{"formula": "Zn2SnSiAs4", "sg": "I-42m", "case": "+1.6% biaxial strain in the (001) plane, other dimensions held", "xc": "HSE06", "calculated direct band gap [eV]": 0.573, "energy relative to the unstrained structure [meV/atom]": 5.659, "mean in-plane stress σ∥ (positive = tensile) [GPa]": 2.331}
{"formula": "Sr2OPo", "sg": "P4/nmm, No. 129", "xc": "WC", "hole effective mass (harmonic mean over directions) [m0]": 0.527}
{"formula": "GeCu3", "sg": "P6_3/mmc, No. 194", "xc": "HSEsol", "calculated band gap [eV]": 0.00}
{"formula": "AlVO4 (aluminium orthovanadate)", "sg": "P2/c, No. 13", "case": "at 3 GPa", "xc": "optPBE-vdW", "atomic volume [A^3/atom]": 9.3}
{"formula": "Rb2InScS4", "sg": "P2/m, No. 10", "case": "on the lattice of Rb2YScS4", "xc": "DD-RSH-CAM+SOC", "calculated band gap [eV]": 3.05}
{"formula": "AgAlGeO4", "sg": "I-4, No. 82", "xc": "TASK", "me* [m0]": 0.46}
{"formula": "Cu3AuAg", "sg": "C2/c, No. 15", "xc": "PBEsol", "formation energy per atom [eV atom⁻¹]": 0.03}
{"formula": "TaNb2", "sg": "Cmcm, No. 63", "xc": "r2SCAN", "atomic volume [A^3/atom]": 18.0}
{"formula": "ZnCdAs2O7", "sg": "Cc, No. 9", "xc": "MS-PBEl", "remark": "doubtful: it includes the strain energy of another functional's geometry", "E_mix (ref. Zn2As2O7 and Cd2As2O7, both C2/c) [meV/atom]": 12.99}
{"formula": "Ba3Cd3SbAs2H3", "sg": "R3, No. 146", "xc": "r2SCAN", "me* [m0]": 0.17}
{"formula": "TaNb2Mo5", "sg": "I4/mmm", "case": "-0.5% biaxial strain in the (001) plane", "xc": "HSE12+SOC", "average DOS within approximately ±0.2 eV of the Fermi level [states/eV per atom]": 0.412, "energy relative to the unstrained structure [meV/atom]": 1.298, "mean in-plane stress σ∥ (positive = tensile) [GPa]": -2.598}
{"formula": "CaSiO2S", "sg": "P4mm, No. 99", "xc": "LDA", "me* [m0]": 0.32}
{"formula": "NiAs-type AlAs", "sg": "P63/mmc", "case": "+2.4% biaxial strain in the (0001) plane", "xc": "GFN1-xTB (tight binding)", "remark": "doubtful: it relaxed to a cell whose proportions differ from the given one's by over 8%", "energy relative to the unstrained structure [meV/atom]": 8.742, "mean in-plane stress σ∥ (positive = tensile) [GPa]": 3.460}
{"formula": "BaSr3SbBr5", "sg": "Imm2, No. 44", "xc": "r2SCAN", "mean Ba–neighbor distance (6 nearest neighbors) [angstrom]": 3.358}
{"formula": "SnZn4SSe4", "sg": "R3m, No. 160", "xc": "LDA", "remark": "doubtful: it includes the strain energy of another functional's geometry", "formation energy per atom [eV atom⁻¹]": -0.55}
{"formula": "ZrAu4", "sg": "I4/m", "xc": "HISS+SOC", "calculated band gap [eV]": 0.00}